Simulation summary

formula & space group & method & result & experiment \\
\hline
IF5 & P4 & vdW-DF-cx & density 2.32 g/cm^3 & IF5 (C2/c): density 3.75 g/cm³ (273 K) \\
SrS$_{2}$C$_{2}$N$_{2}$ & C2/c & r²SCAN & density 2.52 g/cm^3; signed distance to the hull of all other phases (positive above) 144 meV atom⁻¹; cohesive energy per atom 5.21 eV/atom & - \\
SrSI & P2$_{1}$/c & rev-vdW-DF2 & density 4.46 g/cm^3; signed distance to the hull of all other phases (positive above) 0 meV atom⁻¹ & - \\
SnIn$_{3}$Pd$_{2}$ & C222$_{1}$ & r²SCAN & density 8.77 g/cm^3; signed distance to the hull of all other phases (positive above) 18 meV atom⁻¹; cohesive energy per atom 3.54 eV/atom; density of states at the Fermi level 0.37 per eV per atom & - \\
Na4WO5 & C2/c & r²SCAN & density 4.20 g/cm^3; signed distance to the hull of all other phases (positive above) 18 meV atom⁻¹; cohesive energy per atom 4.81 eV/atom & - \\
YBa$_{2}$LiSi$_{2}$ & P$\bar{4}$m2 & r²SCAN+rVV10 & density 3.99 g/cm^3; cohesive energy per atom 3.89 eV/atom; density of states at the Fermi level 0.023 per eV per atom & - \\
TcMgLi$_{3}$O$_{6}$ & C2 & r²SCAN+rVV10 & density 3.90 g/cm^3; signed distance to the hull of all other phases (positive above) 91 meV atom⁻¹; cohesive energy per atom 4.82 eV/atom & - \\
PdSrLi & Immm & r²SCAN & density 4.46 g/cm^3; cohesive energy per atom 2.83 eV/atom; density of states at the Fermi level 0.39 per eV per atom & - \\